{"formula": "Cs3AsO3", "sg": "P213", "xc": "r2SCAN+rVV10", "mass per unit volume [g/cm3]": 4.91, "E_compound − E_competing phases [meV atom⁻¹]": -33, "cohesive energy of the solid [eV/atom]": 3.74}
{"formula": "rubidium thallium indium telluride (RbTlIn2Te4)", "sg": "P4/mcc", "xc": "r2SCAN+rVV10", "mass per unit volume [g/cm3]": 6.24, "E_compound − E_competing phases [meV atom⁻¹]": 3, "cohesive energy of the solid [eV/atom]": 2.99}
{"formula": "magnesium zinc oxide (Mg2ZnO3)", "sg": "P-3m1", "xc": "r2SCAN", "mass per unit volume [g/cm3]": 4.75, "E_compound − E_competing phases [meV atom⁻¹]": 34, "cohesive energy of the solid [eV/atom]": 4.73}
{"formula": "ZrTa2SnC2", "sg": "R-3m", "xc": "PBEsol", "mass per unit volume [g/cm3]": 11.00, "E_compound − E_competing phases [meV atom⁻¹]": 53, "density of states at the Fermi energy [per eV per atom]": 0.46}
{"formula": "titanium gallium nitride (Ti3Ga2N2)", "sg": "R-3m", "xc": "r2SCAN", "mass per unit volume [g/cm3]": 5.83, "E_compound − E_competing phases [meV atom⁻¹]": 87, "cohesive energy of the solid [eV/atom]": 5.44, "density of states at the Fermi energy [per eV per atom]": 0.54}
{"formula": "Cs2BaF4", "sg": "I4/mmm", "xc": "r2SCAN", "mass per unit volume [g/cm3]": 4.18, "E_compound − E_competing phases [meV atom⁻¹]": 81, "cohesive energy of the solid [eV/atom]": 4.33}
{"formula": "Zr2Ta3C3N", "sg": "P3m1", "xc": "r2SCAN", "mass per unit volume [g/cm3]": 11.30, "E_compound − E_competing phases [meV atom⁻¹]": 3, "cohesive energy of the solid [eV/atom]": 8.06, "density of states at the Fermi energy [per eV per atom]": 0.21}
{"formula": "NbRbTeO6", "sg": "Ima2", "xc": "r2SCAN", "mass per unit volume [g/cm3]": 4.88, "E_compound − E_competing phases [meV atom⁻¹]": -94, "cohesive energy of the solid [eV/atom]": 5.01}
{"formula": "titanium tungsten carbide (Ti3W4C7)", "sg": "P63/mmc", "xc": "r2SCAN", "mass per unit volume [g/cm3]": 11.26, "E_compound − E_competing phases [meV atom⁻¹]": 3, "cohesive energy of the solid [eV/atom]": 7.63, "density of states at the Fermi energy [per eV per atom]": 0.11}
{"formula": "Rb13K4CuC18O18N18", "sg": "C2", "xc": "r2SCAN", "mass per unit volume [g/cm3]": 3.04, "E_compound − E_competing phases [meV atom⁻¹]": 21, "cohesive energy of the solid [eV/atom]": 5.10}
{"formula": "Ba2La2O5", "sg": "P-3m1", "xc": "r2SCAN+rVV10", "mass per unit volume [g/cm3]": 6.02, "E_compound − E_competing phases [meV atom⁻¹]": 153, "cohesive energy of the solid [eV/atom]": 6.21}
{"formula": "Cs2Ge2Si2O9", "sg": "P-3", "xc": "r2SCAN", "mass per unit volume [g/cm3]": 3.57, "E_compound − E_competing phases [meV atom⁻¹]": 64, "cohesive energy of the solid [eV/atom]": 5.26}